Within rVV10, AuBiPCl [R3m] is found to have a ΔE$_{f}$ of -0.1 eV atom⁻¹.
Within MACE-MPA-0 (machine-learned potential), HfSn$_{3}$Se$_{8}$ [R-3m] is found to have a ΔE$_{f}$ of -0.6 eV atom⁻¹.
Mg$_{2}$ZnCdHg$_{2}$Te$_{6}$ [Pmm2] (1 + 1 superlattice) was studied in r2SCAN, where its ΔE$_{f}$ equals -0.6 eV atom⁻¹.
Within SevenNet-l3i5 (machine-learned potential), TiCrCoNiSb$_{2}$ [R3m] (2 + 2 superlattice) is found to have a ΔE$_{f}$ of -0.3 eV atom⁻¹.
Within r2SCAN, Zr$_{2}$TaNbN$_{4}$ [Cm] (1 + 1 superlattice) is found to have a ΔE$_{f}$ of -1.6 eV atom⁻¹.
Within PBE, LiMgAs [P4/nmm] (remark: doubtful: it includes the strain energy of another functional's geometry) is found to have a ΔE$_{f}$ of -0.7 eV atom⁻¹.
Within r²SCAN+rVV10, a freestanding sheet of CoO$_{2}$ (remark: doubtful: it includes the strain energy of another functional's geometry) is found to have a ΔE$_{f}$ of -1.0 eV atom⁻¹.
Cd$_{2}$Hg$_{2}$S$_{3}$Se [Amm2] (1 + 1 superlattice) was studied in PBE, where its ΔE$_{f}$ equals -0.4 eV atom⁻¹.
Within RPBE, Na$_{2}$TaNbO$_{6}$ [R3] (remark: doubtful: it includes the strain energy of another functional's geometry) is found to have a ΔE$_{f}$ of -2.4 eV atom⁻¹.
Within PBE, Pb$_{2}$FeSe$_{2}$Te [P3m1] (remark: doubtful: it includes the strain energy of another functional's geometry) is found to have a ΔE$_{f}$ of -0.2 eV atom⁻¹.
Ta2Mo2CN [P2/m] was studied in revPBE (remark: doubtful: it includes the strain energy of another functional's geometry), where its ΔE$_{f}$ equals -0.4 eV atom⁻¹.
Within SevenNet-l3i5 (machine-learned potential), La2MnCoSi2 [P-4m2] is found to have a ΔE$_{f}$ of -0.6 eV atom⁻¹.
NiFe$_{2}$Co [P-6m2] was studied in PET-OMat-S (machine-learned potential), where its ΔE$_{f}$ equals 0.0 eV atom⁻¹.
As measured, PdBr2 (P21/c) has a formation enthalpy of -104.2 kJ/mol, or -0.36 eV/atom (298 K). PdBr$_{2}$ [C2/c] was studied in LDA, where its ΔE$_{f}$ equals -0.6 eV atom⁻¹.
As measured, TiH2 (I4/mmm) has a formation enthalpy of -144.3 kJ/mol (298.15 K). ε-TiH2 [I4/mmm] was studied in MACE-MPA-0 (machine-learned potential) (remark: doubtful: it relaxed to a cell whose proportions differ from the given one's by over 8%), where its ΔE$_{f}$ equals -0.6 eV atom⁻¹.
Within SevenNet-l3i5 (machine-learned potential), Sc$_{2}$TaNbRu$_{4}$ [P4/nmm] (2 + 2 superlattice) is found to have a ΔE$_{f}$ of -0.6 eV atom⁻¹.
Ir$_{2}$Au$_{3}$ [Immm] was studied in MACE-MPA-0 (machine-learned potential), where its ΔE$_{f}$ equals 0.4 eV atom⁻¹.
Within LDA, PtIrCo [P3m1] (remark: not the ground state) is found to have a ΔE$_{f}$ of 0.0 eV atom⁻¹.
A freestanding sheet of NbNBr was studied in PET-OMAD-S (machine-learned potential) (remark: doubtful: it includes the strain energy of another functional's geometry), where its ΔE$_{f}$ equals -0.8 eV atom⁻¹.
Within PET-MAD-S 1.6 (machine-learned potential), TiPdCdZn [Pmm2] is found to have a ΔE$_{f}$ of -0.2 eV atom⁻¹.
Within PET-OMAD-S+D3(BJ) (machine-learned potential), a freestanding sheet of Bi$_{2}$SeTe$_{2}$ is found to have a ΔE$_{f}$ of -0.2 eV atom⁻¹.
Pd$_{3}$CoSe$_{2}$Te$_{2}$ [P3m1] was studied in PET-OMat-S (machine-learned potential), where its ΔE$_{f}$ equals -0.2 eV atom⁻¹.
In the lab, VO2 (P42/mnm) shows a formation enthalpy of -713 kJ/mol (tetragonal). rutile VO2 [P42/mnm] was studied in PBEsol, where its ΔE$_{f}$ equals -2.5 eV atom⁻¹.
A freestanding sheet of SnZnSe$_{2}$ was studied in PBE+D3, where its ΔE$_{f}$ equals -0.4 eV atom⁻¹.
Within MACE-MPA-0 (machine-learned potential), V3Ni [Pm-3n] is found to have a ΔE$_{f}$ of -0.1 eV atom⁻¹.
Si$_{6}$GeCSn$_{4}$ [Pmn2$_{1}$] (2 + 2 superlattice) was studied in PBEsol, where its ΔE$_{f}$ equals 0.3 eV atom⁻¹.
HfZrMo$_{2}$N$_{4}$ [P-6m2] (1 + 1 superlattice) was studied in WC (remark: doubtful: it includes the strain energy of another functional's geometry), where its ΔE$_{f}$ equals -1.1 eV atom⁻¹.
Within PBE, TiPt$_{2}$NiSi$_{4}$ [Pm] is found to have a ΔE$_{f}$ of -0.5 eV atom⁻¹.
ZrTaCN [P4/mmm] was studied in optB88-vdW (remark: doubtful: it includes the strain energy of another functional's geometry), where its ΔE$_{f}$ equals -1.3 eV atom⁻¹.
AlGaNP [Pc] (2 + 2 superlattice) was studied in PBE, where its ΔE$_{f}$ equals -0.4 eV atom⁻¹.
Ba$_{2}$TaSnO$_{6}$ [R-3m] (2 + 2 superlattice) was studied in MACE-MPA-0 (machine-learned potential), where its ΔE$_{f}$ equals -2.7 eV atom⁻¹.
Ta$_{3}$Ti$_{3}$BSi$_{2}$ [P31m] (2 + 2 superlattice) was studied in PET-OMAD-S (machine-learned potential), where its ΔE$_{f}$ equals -0.7 eV atom⁻¹.